Calculated properties

At the SCAN+rVV10 level, Al$_{2}$ZnSc$_{3}$ (P4/mmm) (-1.5% biaxial strain in the (110) plane) shows a calculated band gap E$_{g}$ of 0.00 eV.
According to BEEF-vdW, Zn$_{2}$PtSi (P6$_{3}$/mmc) has a N(E) within ~0.2 eV of E$_{F}$ of 0.242 states/eV per atom.
At the MS0 level, LaFeGe3 (I4mm) (-2.25% biaxial strain in the (001) plane) shows a calculated band gap E$_{g}$ of 0.00 eV.
According to MS2, indium antimonate (I4$_{1}$/amd) has an atomic volume of 13.6 Å³ per atom.
At the LDA level, AlHf$_{2}$Si$_{2}$ (Immm) shows an atomic volume of 16.0 Å³ per atom.
According to r2SCAN, Cd$_{3}$HgSe$_{2}$Te$_{2}$ (Amm2) has an atomic volume of 32.1 Å³ per atom.
At the HSE12s level, SnAg$_{7}$ (Fm$\bar{3}$m) (+1.5% biaxial strain in the (111) plane) shows a calculated band gap E$_{g}$ of 0.00 eV.
According to HSE06, Al$_{3}$InSb$_{4}$ (P3m1) (+1% biaxial strain in the (11-20) plane) has a lowest optical-branch frequency at the BZ center (negative for an imaginary mode) of 36.26 1/cm.
According to r2SCAN, Nb$_{3}$HfS$_{8}$ (C2/m) has a calculated band gap E$_{g}$ of 0.00 eV.
According to PET-MAD-S 1.6 (machine-learned potential), cadmium diarsenide (I4$_{1}$22) (-3% biaxial strain in the (001) plane, other dimensions held) has an energy difference ΔE with respect to the unstrained lattice of 13.09 meV per atom and an average in-plane stress (tensile positive) of -2.908 GPa.
According to r2SCAN+SOC, PtB$_{3}$ (P$\bar{6}$m2) has a N(E) within ~0.2 eV of E$_{F}$ of 0.287 states/eV per atom and an average Fermi velocity of 5.824 10⁵ m/s.
At the HSE06 level, GaHf$_{2}$B$_{6}$ (P6/mmm) shows a N(E) within ~0.2 eV of E$_{F}$ of 0.160 states/eV per atom, a G$_{VRH}$ of 144.2 GPa, a Hill Young's modulus E$_{H}$ of 348.5 GPa, a C$_{11}$ of 468.8 GPa, a C$_{12}$ of 163.2 GPa and a C$_{13}$ of 102.1 GPa.
According to DD-PBE0, GaInAg$_{2}$Se$_{2}$Te$_{2}$ (C2) (+1% biaxial strain in the (001) plane) has a calculated minimum direct band gap of 0.848 eV.
At the LDA level, MoNb$_{5}$ (Cmmm) shows a N(E) within ~0.4 eV of E$_{F}$ of 1.200 states/eV per atom.
According to HSE06, Mn$_{6}$V$_{3}$NbTa$_{2}$ (Cmmm) (+3% biaxial strain in the (010) plane, other dimensions held) has a calculated band gap E$_{g}$ of 0.00 eV.
According to r2SCAN+SOC, Zr3TiBi2Sb2 (P3m1) has an E$_{f}$ of -0.55 eV/atom.
At the TASK level, SnPb$_{2}$Cd$_{2}$S$_{5}$ (R3m) shows a CBM effective mass of 0.22 m_e.
According to r2SCAN, CaFe2Si2 (I4/mmm) has a magnetic moment of 0.81 Bohr magnetons per atom.
At the SCAN level, Cd$_{2}$SeTe (Pmmn) shows a calculated band gap E$_{g}$ of 0.00 eV.
At the AM05 level, AlGa$_{2}$In$_{2}$Sb$_{5}$ (R3m) shows an atomic volume of 31.4 Å³ per atom.
At the SevenNet-0 (machine-learned potential) level, BiLi$_{5}$F$_{8}$ (C2/m) (remark: without LO-TO splitting) shows a top zone-centre optical mode of 467 1/cm.
At the PBEsol level, Mg4CsPAs2 (P4/mmm) (remark: doubtful) shows an orientationally averaged electronic relative permittivity ε$_{r}$,∞ of 7.501, a mean κ$_{lat}$ (T = 300 K) of 1.988 W/(m K), an in-plane (⊥ c) lattice thermal conductivity at 300 K of 2.625 W/(m K), a lattice thermal conductivity κ$_{L}$ along c at 300 K of 0.715 W/(m K), a Tr(κ$_{L}$)/3 at 300 K with zero isotopic mass variance of 2.027 W/(m K) and a n$_{avg}$ (long-wavelength limit, mean over directions) of 2.739.
According to PET-OMat-S (machine-learned potential), TiCo$_{2}$Si$_{2}$ (I4/mmm) (remark: without LO-TO splitting) has a top zone-centre optical mode of 528 1/cm.
According to LDA, GaKTl$_{2}$F$_{6}$ (Fm$\bar{3}$m) (remark: doubtful: it includes the strain energy of another functional's geometry) has an E$_{f}$ of -2.46 eV/atom.